At the HSE06 level, hexagonal Lu₃Au₅ in P-62m shows a density of states within about 0.4 eV of the Fermi level of 0.400 states/eV per atom.
According to r2SCAN+rVV10, Cr substituting for Mn in MnCoO4 in Imma (1 in 4) has a net spin moment of the cell of 15.01 μB and a largest spin moment on one atom of 2.653 μB.
According to HSE06, tetragonal La₂Ag₄AlCdIn₂ in P4mm has a density of states within about 0.4 eV of the Fermi level of 0.532 states/eV per atom.
According to HSEsol, the (1 1 0) face of monoclinic Ni₃Te₂Se₄ in C2/m (slab thickness = 3.6 Å) has a theoretical band gap of 0.00 eV.